orthorhombic Pb2MgO5 (Cmcm); r²SCAN; net moment 0.00 μB per atom
BiRhSe (P213); r²SCAN; net moment 0.00 μB per atom
Pr2Sn2O7 (Fd-3m); r2SCAN+rVV10 (remark: 4f moments left out); net moment 0.00 μB per atom
orthorhombic Ba2GeSe (Cmcm); r²SCAN; net moment 0.00 μB per atom
Zn3Bi4Sb2 (P-1); PBEsol; net moment 0.00 μB per atom
hexagonal Zr6GaC4 (P6_3/mmc); r²SCAN; net moment 0.00 μB per atom
rhombohedral Ag3Sn3Se8 (R-3m); r2SCAN+rVV10 (remark: the magnetic order is undecided); net moment 0.05 μB per atom
La3GdO6 (Ia-3); r²SCAN (remark: the magnetic order is undecided); net moment 0.70 μB per atom
rhombohedral Co2Pd3 (R-3m); r²SCAN; net moment 1.00 μB per atom
trigonal TbCrTeO6 (P-31c); r2SCAN+rVV10 (remark: 4f moments left out); net moment 0.00 μB per atom
orthorhombic Lu2Co2Al (Immm); r²SCAN; net moment 0.00 μB per atom
monoclinic BaCaNi (P2_1/m); r2SCAN+rVV10; net moment 0.00 μB per atom
orthorhombic RaSr23Zr4O32 (Cmmm); r²SCAN; net moment 0.00 μB per atom
cubic WRh7 (Fm-3m); r²SCAN; net moment 0.00 μB per atom
Li3ScCl6 (C2); r²SCAN; net moment 0.00 μB per atom
ZrNiGe2 (Pbam); r²SCAN; net moment 0.00 μB per atom
Fe2P-type dinickel phosphide; r2SCAN+rVV10; net moment 0.00 μB per atom
monoclinic La2Rh2Zn (C2/c); r²SCAN; net moment 0.00 μB per atom
rhombohedral Ca3MgPt8 (R3m); r²SCAN; net moment 0.00 μB per atom
orthorhombic Cu2MgIn2S5 (C222_1); r²SCAN; net moment 0.00 μB per atom
monoclinic BaBS3 (P2_1/c); r2SCAN+rVV10; net moment 0.00 μB per atom
rhombohedral Bi3InO6 (R-3); r2SCAN+rVV10; net moment 0.00 μB per atom
triclinic Cd(H2PO3)2·H2O (P-1); r2SCAN+rVV10; net moment 0.00 μB per atom
cubic LaOs4Sb12 (Im-3); r2SCAN+rVV10; net moment 0.00 μB per atom
triclinic PbAuO2 (P-1); vdW-DF-cx; net moment 0.00 μB per atom
Li3LaSb2 (P-3m1); r²SCAN; net moment 0.00 μB per atom
trigonal lead metaantimonate (P-31m); HSE06; net moment 0.00 μB per atom
monoclinic Sr2ZnSi (P2_1/m); r²SCAN; net moment 0.00 μB per atom
monoclinic PrY15Mo16O48 (Cm); r2SCAN+U (remark: 4f moments left out); net moment 0.00 μB per atom
monoclinic Li2Mn2C12O12·2H2O (P2_1/c); r²SCAN; net moment 0.00 μB per atom
gamma-indium(III) selenide; HSE06; net moment 0.00 μB per atom
triclinic Cd8Zn3AuTe12 (P1); r2SCAN+rVV10; net moment 0.00 μB per atom